DFT results

Crystal & Symmetry & Case & Functional & Volume [Å³/atom] \\
\hline
SnWSe5 & Pmn21 & at 2.5 GPa & PET-OMat-S (machine-learned potential) & 26.0 \\
In4AlAs5 & Cm & -3% uniaxial strain along [010] & PET-OMAD-S (machine-learned potential) & 26.7 \\